| Formula | System | Functional | Remark | Result |
|---|---|---|---|---|
| OH⁻-induced cleavage of the Si-C bond of SiF$_3$-C$_6$H$_5$ in water (cluster model of an as-deposited or plasma-treated low-k film) | associative attack at 1 molar etchant, with 3 more water molecules included explicitly | ωB97M-V/C-PCM//B3LYP-D4 | this method missed its lab check; the change with temperature is unreliable | log10 of the pseudo-first-order Eyring rate constant per bond in s⁻¹ at 80 °C and 1 mol/L etchant -5.9 |
| the aqueous cleavage of the Si-C bond of Si(OH)F2-CH3 (a cluster model of a low-k organosilicate) by OH⁻ with N(CH3)4⁺ | 3 further explicit waters, etchant at 1 mol/L, its parts already together, associative path | r2SCAN-D4/SMD//B3LYP-D4 | this method missed its lab check; the change with temperature is unreliable | lg(k/s⁻¹) per bond from Eyring theory at 80 °C and c(preassociated etchant) = 1 mol/L -6.8 |
| aqueous Si–O bond cleavage by H2O, assisted by H$_3$PO$_4$, in the low-k organosilicate model cluster Si(CH$_3$)$_3$-OH | associative attack at 1 molar etchant, with 3 more water molecules included explicitly | ωB97M-V/C-PCM//B3LYP-D4 | this method missed its lab check; the change with temperature is unreliable | log10 of the pseudo-first-order Eyring rate constant per bond in s⁻¹ at 80 °C and 1 mol/L etchant -1.2; log10 of the pseudo-first-order Eyring rate constant per bond in s⁻¹ at 160 °C and 1 mol/L etchant -0.3 |
| reaction of the F⁻ anion with InCl$_2$(H$_2$O)–NHIn(OH)$_2$(H$_2$O) (model compound for InN) that cleaves the In–N linkage in water | pathway with the entering group first bound to the metal, at 1 M etchant with 3 more explicit waters | ωB97M-V/C-PCM//B3LYP-D4 | this method missed its lab check; the change with temperature is unreliable; the metal has fewer neighbors than in many solids, so may react far more easily than its film; the metal may hold too few waters; ωB97M-V's barriers on metals are below measured ones; forms with a further bridge, which can be much lower, were left out | log10 of the pseudo-first-order Eyring rate constant per bond in s⁻¹ at 80 °C and 1 mol/L etchant 2.0 |
| aqueous cleavage of the Si-O bond of Si(OH)3-OAl(OH)3⁻ (a cluster model of a silicate of Al) by F⁻ | associative attack at 1 molar etchant, with 3 more water molecules included explicitly | ωB97M-V/C-PCM//B3LYP-D4 | this method missed its lab check; the change with temperature is unreliable; continuum solvation is poor at so high a charge; the metal has fewer neighbors than in many solids, so may react far more easily than its film; the metal may hold too few waters; forms with a further bridge, which can be much lower, were left out | log10 of the pseudo-first-order Eyring rate constant per bond in s⁻¹ at 80 °C and 1 mol/L etchant -2.4 |
| aqueous cleavage of the Si-H bond of Si(OSiH3)2(SiH3)-H (a cluster model of silicon's native oxide) by HF with H3O⁺ | 3 additional explicit water molecules, 1 M preassociated etchant, associative pathway | r2SCAN-D4/SMD//B3LYP-D4 | this method missed its lab check; the change with temperature is unreliable | lg(k/s⁻¹) per bond from Eyring theory at 80 °C and c(preassociated etchant) = 1 mol/L 1.2 |
| Si-Si cleavage by F⁻(aq) in SiGe modeled as the SiF$_3$-Si(SiH$_3$)$_2$GeH$_3$ cluster | associative attack at 1 molar etchant, with 3 more water molecules included explicitly | ωB97M-V/C-PCM//B3LYP-D4 | this method missed its lab check; the change with temperature is unreliable; the vibrations don't confirm a saddle | log10 of the pseudo-first-order Eyring rate constant per bond in s⁻¹ at 80 °C and 1 mol/L etchant 6.3 |
| aqueous-phase reaction of F⁻ with the hafnium silicate model cluster Si(OH)$_3$–OHf(OH)$_3$ that breaks the Si–O bond | associative attack at 1 molar etchant, with 3 more water molecules included explicitly | r2SCAN-D4/SMD//B3LYP-D4 | this method missed its lab check; the change with temperature is unreliable; the metal has fewer neighbors than in many solids, so may react far more easily than its film; the metal may hold too few waters; forms with a further bridge, which can be much lower, were left out | log10 of the pseudo-first-order Eyring rate constant per bond in s⁻¹ at 80 °C and 1 mol/L etchant 4.6 |
| reaction of the F⁻ anion with SiH$_2$(GeH$_3$)–GeH$_3$ (model compound for SiGe) that cleaves the Si–Ge linkage in water | etchant 1 mol dm⁻³, 1 additional explicit solvent water, associative mechanism | LC-ωPBE-D3(BJ)/SMD//B3LYP-D4 | this method missed its lab check; the change with temperature is unreliable; with so few waters the barrier may be far off; ωB97M-V's barriers for Ge and SiGe are far above those from measured etch rates | log10 of the pseudo-first-order Eyring rate constant per bond in s⁻¹ at 80 °C and 1 mol/L etchant 3.0 |
| Si-O bond-breaking step in wet etching of SiO$_2$ (modeled by the Si(OH)$_2$F-OSi(OH)$_3$ cluster) by liquid water | associative mechanism, in pure water, 6 extra water molecules treated explicitly | ωB97M-V/C-PCM//B3LYP-D4 | this method missed its lab check; the change with temperature is unreliable | lg(k/s⁻¹) per bond from Eyring theory in pure H2O at 80 °C 4.2; lg(k/s⁻¹) per bond from Eyring theory in pure H2O at 160 °C 3.6 |
| aqueous cleavage of the Si-Si bond of SiF-Si at a corner of a ten-atom cage cut from silicon and capped with H, as on a (111) face (a cluster model of silicon) by HF with H3O⁺ | 3 additional explicit water molecules, 1 M preassociated etchant, associative pathway | ωB97M-V/C-PCM//B3LYP-D4 | this method missed its lab check; the change with temperature is unreliable | lg(k/s⁻¹) per bond from Eyring theory at 80 °C and c(preassociated etchant) = 1 mol/L -10.2 |
| reaction in which HF, acting with the H$_3$O⁺ cation, splits the Sn–O bond of SnF$_3$–OSi(OH)$_3$ (a cluster model of tin silicate) in water | with 3 extra waters treated explicitly, 1 mol L⁻¹ preassembled etchant, metal first coordinates the incoming group | ωB97M-V/C-PCM//B3LYP-D4 | this method missed its lab check; the change with temperature is unreliable; the metal has fewer neighbors than in many solids, so may react far more easily than its film; the metal may hold too few waters; ωB97M-V's barriers on metals are below measured ones; forms with a further bridge, which can be much lower, were left out | lg(k/s⁻¹) per bond from Eyring theory at 80 °C and c(preassociated etchant) = 1 mol/L 8.5 |